praseodymium-doped HfO2 in the polar Pca2_1 phase, Pr on 6.25% of cation sites with compensating V_O on 1.56% of O sites, stress-free, one quasi-random Hf30Pr2O63 cell, uniform polarization reversal with oxygen crossing the cation planes, through Pbcm / r2SCAN+rVV10 (remark: not checked against measurements) / polarisation switching barrier: 153.8 meV per formula unit / energy of the switched state relative to the initial state, with the dopant sites unchanged: 5.4 meV per formula unit / half of the polarisation reversal 2P_s along the c-axis: 66.4 μC/cm2
clean, dimerized Si0.5Ge0.5(100) with p(2x2) dimer buckling, O atom (bonded to 2 Si of the surface; one of 3 alike) of reacted O3 (split into 3 × O (on Si)), coverage 0.82 per nm² / r2SCAN on r2SCAN+rVV10 geometries (remark: one random arrangement of the alloy; other products may be lower) / atoms-in-molecules (AIM) charge on O in the ground state: -1.66 e / net Bader charge of the core-ionized oxygen atom, core-hole charge included: -0.99 e / increase in the adsorbate's Bader electron population with the core hole (an overestimate of the charge transfer): 0.33 / spread of initial-state O 1s binding-energy shifts over like sites (maximum minus minimum): 0.43 eV
bare Ir(111), band of the Al-Cl stretch of Cl bonded to Al and Ir (one mode per cell) at the reacting site after the step AlCl3 → AlCl2* + Cl*, 1.0 nm² cell / DFT (PBEsol) (remark: the product may have lower forms) / average interatomic distance in the bonds that stretch: 2.250 Å
[CH3][N]1[SiH]2[N]([CH3])[C]12[CH3] adsorbed on Ni/Si-terminated NiSi(010) (axes b < a < c) / r2SCAN+rVV10//rev-vdW-DF2 (remark: the same calculation in rev-vdW-DF2 missed its lab check on binding energies; a pose with a barely broken bond is lower; some starts fell apart, so it may be short-lived) / harmonic free energy of adsorption at 10 Pa and 200 °C: -2.08 eV / harmonic free energy of adsorption at 10 Pa and 300 °C: -1.72 eV / harmonic free energy of adsorption at 10 Pa and 400 °C: -1.38 eV
hydroxylated β-Ga2O3(010), with 5.8 terminal OH and 5.8 bridging OH per nm², O atom (in C4H13N2OSn; bonded to H and Sn, and to Ga of the surface) of the adsorbed product of the step O-Sn(NMe2)3* + H2O → O-Sn(NMe2)2(OH)* + HNMe2 (earlier: Sn(NMe2)4 binds at O-H and loses NMe2 as HNMe2), coverage 0.73 per nm² / PBEsol ΔSCF on r2SCAN+rVV10 geometries (remark: its lab check passed, but had no case like this; the product may have lower forms) / EB(O 1s) (adsorbate-free surface E_vac = 0, calibrated to one experimental line): 536.66 eV / ΔBE(O 1s) vs. the substrate peak: 0.89 eV
Si-C bond oxidation of the low-k SiCOH model cluster Si(OSiH3)(OH)2-CH3 by aqueous H2O2/F⁻, 3 further explicit waters, etchant at 1 mol/L, its parts already together, multistep oxidation / ωB97M-V/C-PCM//B3LYP-D4 (remark: this method missed its lab check) / Δ‡G at 25 °C (greatest increase from the reactants or any preceding local minimum): 160.6 kJ mol⁻¹ / decadic logarithm of the Eyring–Polanyi rate per bond in s⁻¹ at 25 °C with the pre-formed etchant complex at 1 mol dm⁻³: -15.3
rutile GeO2 (P42/mnm), F on O's site next to Ga on Ge's site, charge 0, atom: Ga with 5 O at 1.87 to 1.94 Å and 1 F at 2.07 Å, part of the defect / HSE06 ΔSCF on r2SCAN geometries (remark: such values missed their lab check, which had only other elements) / Ga 2p XPS chemical shift vs. Ga on the Ge site (q = -1): 0.76 eV
HfO2 (Pca21), W substitutional on Hf, charge -2, spin 1, about C1 symmetry, nucleus: W with 6 O at 2.09 to 2.32 Å and 1 Hf at 2.88 Å, part of the defect and with the most spin / DD-PBE0 on HSE06 geometries (remark: this charge is never the stable one; the electron may be partly the host's own) / spin-up minus spin-down electron count in the atom's Voronoi cell: 1.542 electrons
Mg at the Σ3 (111)[1-10] symmetric tilt grain boundary (coherent twin) in fcc Cu, substituting for Cu, 1.51 solute atoms per nm² / LAK + Landauer transport (remark: the same calculation in r2SCAN missed its lab check on pure metals' clean boundaries; the solute hardly binds there; the solute's site lies off the boundary plane; may not be converged) / ΔγGB (specific resistance change from the clean GB): 0.0045 fΩ m² / resistance-area product: 0.0302 fΩ m² / mean electron reflectance: 3.26 % / Landauer conductance per unit area: 1.079 ×10¹⁵ S/m²
interstitial O atom near the interface of Al2SiO5 with GaN(0001), 1.3 Å into the GaN from interface 2, the N face, (000-1), of GaN against Al2SiO5, bonded to 4 Ga at charge +2, bonded to 3 Ga at charge -2 / HSE06 hybrid DFT (remark: one site in one model; a metastable level; this method missed its lab check) / energy of the +1/0 transition level relative to the valence-band edge of GaN: 1.18 eV / conduction band minimum of GaN minus the (+1/0) charge transition level: 2.03 eV / defect level (+1/0) above EV of a-Al2SiO5: 2.13 eV / trap depth below the conduction band of amorphous Al2SiO5, +1/0 transition: 3.58 eV
gaseous SiF3(NEt2), name: (diethylamino)trifluorosilane / G0W0@ωB97X-D3(BJ)//ωB97X-D3(BJ) / binding energy of occupied level 1 counted down from the HOMO, degenerate levels counted once: 9.5 eV / binding energy of occupied level 2 counted down from the HOMO, degenerate levels counted once: 12.5 eV / binding energy of occupied level 3 counted down from the HOMO, degenerate levels counted once: 12.9 eV / binding energy of occupied level 4 counted down from the HOMO, degenerate levels counted once: 13.5 eV / binding energy of occupied level 5 counted down from the HOMO, degenerate levels counted once: 13.6 eV / binding energy of occupied level 6 counted down from the HOMO, degenerate levels counted once: 13.9 eV
In dangling bond with two P and one O back bonds near the interface between Al2O3 and In-terminated InP(001), 0.4 Å into the InP from interface 2, the lower cation-terminated (001) face of InP against Al2O3, total charge 0, reaction: In-H + H2O → In-OH + H2 / r2SCAN+rVV10 (remark: one path at one site in one model; an end point may not be fully relaxed; the path dips below its start; not checked against measurements) / activation barrier in the forward direction: 0.81 eV / energy difference between final and initial states, E_f − Ei: -0.43 eV
FLi (Fm-3m), in tension along [100], other stresses relaxed / r2SCAN meta-GGA (remark: past the first instability in r2SCAN) / true stress σ at a tensile strain of 10%: 6.67 GPa / true stress σ at a tensile strain of 12.5%: 7.38 GPa / true stress σ at a tensile strain of 15%: 7.55 GPa / true stress σ at a tensile strain of 17.5%: 7.70 GPa / true stress σ at a tensile strain of 20%: 7.68 GPa / true stress σ at a tensile strain of 22.5%: 7.43 GPa
h-BN, complex formed by a Be substitutional on B and a Si substitutional on B, at the measured lattice, charge +1, spin 1/2, about C1 symmetry, nucleus: Si with 4 N at 1.63 to 1.99 Å, part of the defect, 4.06 Å from the atom with the most spin / HSE06 hybrid DFT (remark: the isotropic part lacks core polarization) / Si-29 contact hyperfine constant: 1.81 MHz / b(²⁹Si) (A∥ = a + 2b): -0.20 MHz
clean Si(111)-2×2 with adatoms, band of the antisymmetric deformation of SiH3 bonded to Si (2 modes per cell) at the reacting site after the step SiH4(g) → SiH3* + H* (at an adatom and the nearest rest atom (bare Si and bare Si)), 1.5 nm² cell / r2SCAN+rVV10 (remark: not checked against measurements; the product may have lower forms) / IIR per cell (E ⊥ surface): 0.0 km/mol
rutile O2Sn, complex formed by an In substitutional on Sn and an In substitutional on Sn, charge +1, spin 3/2, about C1 symmetry, nucleus: Sn with 6 O at 2.00 to 2.13 Å, 2.13 Å from the atom with the most spin / HSE06 hybrid DFT (remark: a lower, rearranged state exists; a state with opposed spins is lower; the ground state is unsure) / spin-up minus spin-down electron count in the atom's Voronoi cell: -0.007 electrons / atomic s spin population ρs (PAW sphere): -0.004 electrons / spin-up minus spin-down p occupation in the atom's PAW sphere: -0.007 electrons / d contribution to the site's PAW-sphere spin magnetisation: -0.003 electrons / f-electron spin density integrated over the atomic PAW sphere: 0.001 electrons
α-cristobalite SiO2(101) with 4.9 single silanols per nm², O atom (in C4H10O2Sb; bonded to C and Sb) of the adsorbed product of the step O-H* + Sb(OEt)3 → O-Sb(OEt)2* + EtOH, coverage 0.61 per nm² / HSE06 ΔSCF on r2SCAN+rVV10 geometries (remark: its lab check passed, but had no case like this; the product may have lower forms; less sure, as electrons probably drifted into a level that the hole pulls down) / EB(O 1s) (adsorbate-free surface E_vac = 0, calibrated to one experimental line): 536.81 eV / ΔBE(O 1s) vs. the substrate peak: -1.14 eV
amorphous multicomponent oxide with In, Ga and Zn cations in a mole ratio of 10:1:1, O atom (bonded to 2 In and 1 Zn; to 3 In and 1 Zn without the defect; 3.30 Å from the defect) at an O vacancy (charge +2; the missing O was bonded to 2 In and 1 Zn; nearest metals Zn at 1.7 Å, In at 2.5 Å, In at 2.6 Å, In at 3.4 Å and In at 3.5 Å) / HSE06 on r2SCAN geometries (remark: such values missed their lab check; a learned potential made the glass) / C_Q(¹⁷O): 5.06 MHz
strontium-doped Hf0.5Zr0.5O2 in the polar Pca2_1 phase, Sr on 3.12% of cation sites with compensating V_O on 1.56% of O sites, (001) film at +2% biaxial strain, one quasi-random Zr16Hf15SrO63 cell / r2SCAN+rVV10 / mean biaxial stress (tension positive): 7.9 GPa
Se-substituted InSb (F-43m, 6.25% Se occupancy on the Sb site, 9.0×10²⁰ cm⁻³), periodic array of neutral dopants, at the undoped r2SCAN+rVV10 lattice, no spin-orbit coupling / LAK on r2SCAN geometries (remark: not checked against measurements) / number of delocalised electrons contributed per dopant: 1
amorphous indium gallium oxide with an atomic In:Ga ratio of 2:1, In atom (bonded to 6 O at 2.05 to 2.52 Å), defect-free, quenched sample 8 / HSE06 on r2SCAN geometries (remark: such values missed their lab check, which had only other elements; a learned potential made the glass) / ¹¹⁵In NQCC (C_Q): 356 MHz
Al3Li (Pm-3m), paired Al and Li vacancies / r2SCAN meta-GGA (remark: not checked against measurements; its lowest form is 2 × Li vacancy plus Li on Al's site) / ΔVm: 0.0 Å^3 / Vineyard prefactor: 13 THz
pristine (110) facet of Ta, ordered monolayer of the phosphonic acid C4H11O3P (R-PO(OH)2 → RPO3* + H2, R = butyl), 4.35 molecules per nm², 1 per cell / optB88-vdW on rev-vdW-DF2 geometries (remark: not checked against measurements; noisy by about 0.05 eV) / substrate work function before coating: 4.99 eV
Ta2AlC (P63/mmc), interstitial N, under 1 bar each of NH3 and H2, if no compound forms / r2SCAN meta-GGA (remark: not checked against measurements; beyond the dilute limit, so only a formal value) / base-10 logarithm of the solid solubility of nitrogen at 100 °C in atoms per matrix atom: 13.1 / base-10 logarithm of the solid solubility of nitrogen at 400 °C in atoms per matrix atom: 7.5 / base-10 logarithm of the solid solubility of nitrogen at 800 °C in atoms per matrix atom: 5.1
oxygen vacancy in amorphous In–Al–O (In:Al = 2:1), mean over sites / HISS + transition-state theory with r2SCAN prefactors (remark: a learned potential made the glass; not checked against measurements) / log10 k_hop(100 °C) in s⁻¹, minimum-Em vacancy jump, vacancy charge +2: 4.6 / log10 k_hop(250 °C) in s⁻¹, minimum-Em vacancy jump, vacancy charge +2: 7.1
the reaction Ni(CH3C(O)CHC(CH2)O)(acac)* → Ni(acac)* + CH3C(O)CHC(CH2)O* on Si-terminated NiSi2(111), acac: acetylacetonate / harmonic transition-state theory on r2SCAN+rVV10//rev-vdW-DF2 (remark: the same calculation in rev-vdW-DF2 missed its lab check on barriers; the barrier may be far too high, as the path may not begin at the reactant's lowest pose) / log10 of the forward rate constant in s⁻¹ at 200 °C: 7.9 / log10 of the forward rate constant in s⁻¹ at 300 °C: 9.0 / log10 of the forward rate constant in s⁻¹ at 400 °C: 9.8 / log10(k_rev/s⁻¹) at 300 °C, per site at unit coverages: 3.8
the gas-phase ion-pair formation e⁻ + LaCl3(thf) → LaCl2(thf)⁺ + Cl⁻ + e⁻, thf: tetrahydrofuran / r2SCAN-D4//ωB97X-D3(BJ) (remark: not checked against measurements) / 0 K thermochemical limit for the reaction: 6.88 eV
wurtzite GaN (P63mc), Be on Ga's site next to Si on Ga's site, charge 0, Cs symmetry, local vibrational mode: the 3rd highest of 9, mainly a stretch of N-Si / r2SCAN meta-GGA (remark: may lie within the host's longitudinal optical band) / Δω_harm (²⁸Si→³⁰Si at defect Si): -5.2 cm^-1 / ν_harm(¹⁵N) − ν_harm(¹⁴N) for substitution of one N at a distance of 1.79 Å from the defect Si: -12.3 cm^-1
clean InN(000-1)-2×2 with In adatoms, reaction AlCl3(g) → AlCl2* + Cl* (dissociative adsorption; AlCl2 goes to the N rest atom and Cl to the In adatom) at an adatom and the nearest rest atom (bare In and bare N), 1.30 nm² cell / r2SCAN+rVV10 / change in the pre-reaction adsorption energy on including ZPE: 0.03 eV / zero-point vibrational energy (ZPVE) correction to the reaction energy of the product relative to the separated reactants: 0.03 eV
amorphous gallium zinc oxide with an atomic Ga:Zn ratio of 5:1, Zn atom (bonded to 5 O; 2.81 Å from the defect) at an O vacancy holding two H (charge +2; as one H on metal and a hydroxyl; the missing O was bonded to 3 Ga; nearest metals Ga at 1.9 Å, Ga at 2.0 Å, Ga at 2.1 Å, Zn at 3.0 Å and Ga at 3.1 Å) / r2SCAN meta-GGA (remark: not checked against measurements; a learned potential made the glass; without the cell's charged background, about 0.2 eV higher per unit of positive charge; with the core hole its sign may differ) / ΔEB(Zn 1s, initial state) with respect to the pristine-film Zn average: 0.06 eV / initial-state chemical shift of the Zn 1s XPS binding energy from the same atom's defect-free value: -0.21 eV
adsorbed H atom on the Si-terminated (011) surface of IrSi (cell axes b < a < c) carrying 5.1 preadsorbed F per nm², 1.57 nm² cell / rev-vdW-DF2 (remark: this method missed its lab check on clean surfaces) / ΔEf (vs. H2(g)): -0.59 eV / change in adsorption energy relative to the clean surface (positive = weaker binding): -0.23 eV
CH3OH adsorbed on Mo(321) with an Cl precoverage of 7.2 nm⁻², 1.11 nm² cell / rev-vdW-DF2 / sum of net atomic Bader charges over the adsorbate: 0.00 e / ΔΦ (after minus before adsorption): -0.51 eV / ω_max of the adsorbate (harmonic): 3092 cm^-1